Computed values

Within AM05, Ba$_{3}$MgO [Pm$\bar{3}$m] is found to have an electronic density of states near the Fermi level (within about 0.4 eV) of 0.938 states/eV per atom. Lanthanum incorporated on the tantalum sublattice (LaTa) (6-fold site) in Ta$_{4}$AlC$_{3}$ [P6$_{3}$/mmc] (4.17% La-doped) was studied in r2SCAN-L, where its electronic density of states near the Fermi level (within about 0.4 eV) equals 0.274 states/eV per atom. Within r2SCAN, Hf$_{2}$Se$_{3}$ [P$\bar{3}$1c] is found to have an electronic density of states near the Fermi level (within about 0.4 eV) of 0.388 states/eV per atom. A neutral titanium-site vacancy (VTi) in Ti$_{2}$IrAl$_{3}$ [P6$_{3}$/mmc] (36-site supercell) was studied in HSE06, where its electronic density of states near the Fermi level (within about 0.4 eV) equals 0.430 states/eV per atom, its spin polarization near E$_{F}$ equals 19.26 %, its total magnetic moment per cell equals 12.36 μ_B and its largest local magnetic moment (spin contribution) equals 1.040 μ_B. Germanium incorporated on the aluminum sublattice (GeAl) (site 2 of 2) in defect chalcopyrite CdAl$_{2}$S$_{4}$ (site fraction 1/10) was studied in SCAN, where its total magnetic moment per cell equals 1 μ_B and its largest local magnetic moment (spin contribution) equals 0.196 μ_B. Within BEEF-vdW, the (1 0 0) face of TaMnPt$_{2}$ [I4/mmm] (film 3.9 angstroms in thickness) (remark: doubtful) is found to have an electronic density of states near the Fermi level (within about 0.2 eV) of 0.928 states/eV per atom. The (1 0 0) face of NpPd$_{2}$Ge$_{2}$ [I4/mmm] (film 8.2 angstroms in thickness) was studied in HISS (remark: doubtful: the result may have an error that comes from the set-up or the analysis), where its largest local magnetic moment (spin contribution) equals 3.890 μ_B. Within r2SCAN, Sb substituting for Sn (10-fold site) in In3Au3PdSn2 [P3m1] (1 in 8) is found to have an electronic density of states near the Fermi level (within about 0.4 eV) of 0.347 states/eV per atom. Within HSE06, the (11$\bar{2}$0) face of MgLaCuP$_{2}$ [P3m1] (film 8.2 angstroms in thickness) is found to have a calculated smallest valence-to-conduction band gap at the same k-point of 1.738 eV. A neutral cobalt-site vacancy (VCo) in Co$_{2}$AuSe$_{4}$ [I4$_{1}$/amd] (28-site supercell) was studied in HSE06, where its electronic density of states near the Fermi level (within about 0.4 eV) equals 0.350 states/eV per atom. A neutral antimony-site vacancy (VSb) (4-fold site) in Ba$_{2}$Pd$_{4}$GaSb$_{3}$ [P$\bar{4}$m2] (vs. pure elements, 30 atoms/cell) was studied in PBEsol, where its formation energy equals 2.5 eV. Neutral interstitial nitrogen ($\mathrm{N_{i}}$) in CoC$_{6}$N$_{6}$H$_{3}$ [P$\bar{3}$1m] (32-site supercell) was studied in HSE06, where its calculated width of the largest electronic gap close to E$_{F}$ equals 5.803 eV, its calculated energy separation between the highest filled and lowest empty states equals 5.803 eV, its total magnetic moment per cell equals 3 μ_B and its largest local magnetic moment (spin contribution) equals 2.734 μ_B. Magnesium incorporated on the zirconium sublattice (MgZr) (next to 12 Zn and 4 Zr) in ScZr$_{3}$Zn$_{8}$ [P3m1] (site fraction 1/9) was studied in r2SCAN, where its unit cell dimension a equals 5.215 Å, its unit-cell edge length c equals 8.376 Å, its average distance from the dopant site to its 16 nearest neighbors equals 3.076 Å and its change in average atomic volume equals -0.247 %. Within SevenNet-0 (machine-learned potential), the (1 0 0) face of TiNi$_{3}$Al$_{4}$ [I4/mmm] (film 7.7 angstroms in thickness) is found to have a γ$_{surf}$ of 1.3 J/m^2. Within PBEsol, Cs$_{4}$KCuO$_{2}$S [P4/mmm] is found to have a V/N of 33 Å3/atom. Within PBEsol+DMFT, the (0 1 0) face of Fe$_{2}$Pt$_{3}$ [Fdd2] (film 9.7 angstroms in thickness) (remark: doubtful: the cells may differ in a second way, such as a distortion that only some of them made, so their differences needn't come from the stated change) is found to have a largest persistent d-electron local moment in the paramagnet of 2.924 μ_B and a maximum equal-time d-shell moment of 3.039 μ_B.